| crystal | space group | method | result |
|---|---|---|---|
| Rb2Zn2PAs | P-6m2 | PBEsol | elastic constant C13 9.92 GPa; elastic constant C33 50.88 GPa; elastic constant C44 16.10 GPa; Poisson's ratio (Hill average) 0.220; longitudinal speed of sound in a polycrystal 4.088 km/s; transverse speed of sound in a polycrystal 2.451 km/s |
| AgCu2Al | P-6m2 | r2SCAN | elastic constant C13 79.76 GPa; elastic constant C33 224.1 GPa; elastic constant C44 41.37 GPa; Poisson's ratio (Hill average) 0.323; longitudinal speed of sound in a polycrystal 4.992 km/s; transverse speed of sound in a polycrystal 2.554 km/s |
| Ni2AuGa | P4/mmm | HSE06 | elastic constant C13 151.1 GPa; elastic constant C33 238.2 GPa; elastic constant C44 106.4 GPa; Poisson's ratio (Hill average) 0.314; longitudinal speed of sound in a polycrystal 4.747 km/s; transverse speed of sound in a polycrystal 2.471 km/s |
| LaEuPo2 | P4/mmm | HSE06 | elastic constant C13 9.58 GPa; elastic constant C33 105.8 GPa; elastic constant C44 12.99 GPa; largest spin moment on one atom 6.996 μB; Poisson's ratio (Hill average) 0.274; longitudinal speed of sound in a polycrystal 3.008 km/s |
| D022 MoNi3 | - | PBEsol | elastic constant C13 204.8 GPa; elastic constant C33 363.4 GPa; elastic constant C44 152.4 GPa; Drude plasma energy (mean over directions) 4.485 eV; Drude plasma energy (in the basal plane) 5.202 eV; resistivity times mean free path, ρλ (mean over directions) 8.630 10⁻¹⁶ Ω m² |
| Ce2O2Te | P-3m1 | PBEsol | elastic constant C13 58.79 GPa; elastic constant C33 163.0 GPa; elastic constant C44 63.58 GPa; largest spin moment on one atom 0.763 μB; Poisson's ratio (Hill average) 0.260; longitudinal speed of sound in a polycrystal 4.775 km/s |
| TiPdNiAu | I-4m2 | PBEsol | elastic constant C13 156.0 GPa; elastic constant C33 296.4 GPa; elastic constant C44 102.5 GPa; Drude plasma energy (mean over directions) 4.092 eV; Drude plasma energy (in the basal plane) 3.917 eV; Drude plasma energy (along c) 4.422 eV |
| K2CdSnBr6 | R3 | PBEsol | elastic constant C13 19.42 GPa; elastic constant C33 24.55 GPa; elastic constant C44 8.23 GPa; Poisson's ratio (Hill average) 0.372; longitudinal speed of sound in a polycrystal 2.897 km/s; transverse speed of sound in a polycrystal 1.309 km/s |
| Cs2K2ZnAs2 | R-3m | SOGGA | elastic constant C13 4.79 GPa; elastic constant C33 36.83 GPa; elastic constant C44 5.10 GPa; Poisson's ratio (Hill average) 0.275; longitudinal speed of sound in a polycrystal 2.661 km/s; transverse speed of sound in a polycrystal 1.484 km/s |
| SrCa2Se3 | P-3m1 | PBEsol | elastic constant C13 32.99 GPa; elastic constant C33 83.31 GPa; elastic constant C44 40.34 GPa; Poisson's ratio (Hill average) 0.232; longitudinal speed of sound in a polycrystal 4.712 km/s; transverse speed of sound in a polycrystal 2.784 km/s |
| CaAl2S4 | I422 | HISS | elastic constant C13 19.77 GPa; elastic constant C33 153.6 GPa; elastic constant C44 26.65 GPa; Poisson's ratio (Hill average) 0.260; longitudinal speed of sound in a polycrystal 5.645 km/s; transverse speed of sound in a polycrystal 3.214 km/s |
| Mg2Be4S3Se3 | P3m1 | PBEsol | elastic constant C13 38.53 GPa; elastic constant C33 158.6 GPa; elastic constant C44 20.23 GPa; Poisson's ratio (Hill average) 0.308; longitudinal speed of sound in a polycrystal 5.966 km/s; transverse speed of sound in a polycrystal 3.145 km/s |
| AgCu | P4/mmm | PBEsol | elastic constant C13 124.0 GPa; elastic constant C33 156.8 GPa; elastic constant C44 68.06 GPa; Poisson's ratio (Hill average) 0.358; longitudinal speed of sound in a polycrystal 4.410 km/s; transverse speed of sound in a polycrystal 2.073 km/s |
| MnGaAl | P42/mmc | PBEsol | elastic constant C13 55.76 GPa; elastic constant C33 313.5 GPa; elastic constant C44 81.31 GPa; largest spin moment on one atom 1.446 μB; Poisson's ratio (Hill average) 0.226; longitudinal speed of sound in a polycrystal 6.287 km/s |
| LaPtSi2 | R-3m | PBEsol | elastic constant C13 74.57 GPa; elastic constant C33 152.4 GPa; elastic constant C44 75.72 GPa; Drude plasma energy (mean over directions) 4.219 eV; Drude plasma energy (in the basal plane) 4.247 eV; Drude plasma energy (along c) 4.163 eV |
| SrCr2Sb2 | P-3m1 | HSE06 | elastic constant C13 29.90 GPa; elastic constant C33 71.69 GPa; elastic constant C44 23.94 GPa; largest spin moment on one atom 4.010 μB; Poisson's ratio (Hill average) 0.304; longitudinal speed of sound in a polycrystal 3.803 km/s |
| RbKCa2P2 | P4mm | PBEsol | elastic constant C13 18.49 GPa; elastic constant C33 42.00 GPa; elastic constant C44 5.65 GPa; Poisson's ratio (Hill average) 0.307; longitudinal speed of sound in a polycrystal 4.151 km/s; transverse speed of sound in a polycrystal 2.192 km/s |
| Ta2MoPd | P4/mmm | PBEsol | elastic constant C13 177.9 GPa; elastic constant C33 303.4 GPa; elastic constant C44 79.63 GPa; Drude plasma energy (mean over directions) 5.420 eV; Drude plasma energy (in the basal plane) 5.094 eV; Drude plasma energy (along c) 6.018 eV |
| Ca3BAsO3 | P63/mmc | PBEsol | elastic constant C13 30.32 GPa; elastic constant C33 101.7 GPa; elastic constant C44 35.74 GPa; Poisson's ratio (Hill average) 0.225; longitudinal speed of sound in a polycrystal 6.381 km/s; transverse speed of sound in a polycrystal 3.803 km/s |
| MgAg2SnS4 | I-42m | PBEsol | elastic constant C13 54.34 GPa; elastic constant C33 74.72 GPa; elastic constant C44 21.49 GPa; Poisson's ratio (Hill average) 0.386; longitudinal speed of sound in a polycrystal 4.307 km/s; transverse speed of sound in a polycrystal 1.857 km/s |
| SrPtSeO6 | P312 | BEEF-vdW | elastic constant C13 52.10 GPa; elastic constant C33 119.1 GPa; elastic constant C44 40.11 GPa; Poisson's ratio (Hill average) 0.295; longitudinal speed of sound in a polycrystal 5.212 km/s; transverse speed of sound in a polycrystal 2.812 km/s |
| CsSrAs | P4/nmm | PBEsol | elastic constant C13 13.23 GPa; elastic constant C33 33.07 GPa; elastic constant C44 4.26 GPa; Poisson's ratio (Hill average) 0.307; longitudinal speed of sound in a polycrystal 2.698 km/s; transverse speed of sound in a polycrystal 1.424 km/s |
| HfMo3 | P4/mmm | HSE06 | elastic constant C13 147.7 GPa; elastic constant C33 371.8 GPa; elastic constant C44 43.37 GPa; Poisson's ratio (Hill average) 0.370; longitudinal speed of sound in a polycrystal 5.157 km/s; transverse speed of sound in a polycrystal 2.342 km/s |
| NbPt2 | I4/mmm | HSEsol | elastic constant C13 186.8 GPa; elastic constant C33 518.3 GPa; elastic constant C44 102.7 GPa; Poisson's ratio (Hill average) 0.355 |